## cubic CuAgZnIn intermetallic (F-43m)
HSE06 results
remark: without LO-TO splitting
top zone-centre optical mode: 148 cm-1

## tetragonal Ti3Cu2 intermetallic (I4/mmm)
PBEsol results
elastic stiffness coefficient c33: 172.2 GPa
elastic stiffness coefficient c44: 87.74 GPa
Poisson's ratio (Voigt–Reuss–Hill average): 0.318
longitudinal wave speed cL in a polycrystal: 5.825 km/s
vt (polycrystal): 3.012 km/s
ΘD (elastic): 413.0 K
measured: Cu0.4Ti0.6 (alloy, amorphous): Debye temperature 306 K (calorimetric, melt-spun ribbon, from low-temperature T^3 term, pulse calorimetry)

## tetragonal tin selenide Sn4Se5 (I4/m)
r²SCAN results
mean atomic volume: 27.5 Å³ per atom

## rhombohedral Ge3Te4 (R-3m)
rVV10 results
E_f: -0.05 eV/atom

## hexagonal Ca2Zn2SiGa (P-6m2)
PBEsol results
bulk resistivity × MFP, basal plane: 18.39 10⁻¹⁶ Ω m²
ρλ along the c-axis: 13.11 10⁻¹⁶ Ω m²
Poisson's ratio (Voigt–Reuss–Hill average): 0.188
longitudinal wave speed cL in a polycrystal: 5.180 km/s
vt (polycrystal): 3.212 km/s
ΘD (elastic): 386.1 K

## trigonal VMoSSe3 (P3m1)
rev-vdW-DF2 results
mean atomic volume: 19.6 Å³ per atom

## MgCd3Te4 (Pmm2)
CAM-B3LYP results
theoretical bandgap: 4.34 eV

## orthorhombic magnesium selenide MgSe2 (Pnnm)
PBEsol results
theoretical bandgap: 0.99 eV

## Cs2SnSe3 (Cmcm)
SCAN results
theoretical bandgap: 0.92 eV

## orthorhombic Al5P3Se3 (Pmm2)
r²SCAN results
remark: without LO-TO splitting
top zone-centre optical mode: 460 cm-1

## orthorhombic scandium aluminum nitride ScAl3N4 (Amm2)
GW (G₀W₀@HSE06) results
theoretical min. direct gap: 4.932 eV

## LaAg2SnGe (I4mm)
PBEsol results
intrinsic resistivity at 300 K: 19.5 μΩ-cm

## trigonal SrBeSbH (P3m1)
PBEsol results
εs: 14.1

## HfMo2PtS8 (C2/m)
r²SCAN results
E_f: -0.80 eV/atom

## rhombohedral Sn4SSeTe2 (R-3m), in the Pb4SSeTe2 lattice
r²SCAN results
remark: doubtful: the gap is so narrow that the bands may be crossed or inverted
theoretical min. direct gap: 0.130 eV

## V3Ru (Immm), on the lattice of Nb3Ru
r²SCAN results
lowest zone-centre optic mode frequency (negative when imaginary): 95.29 cm-1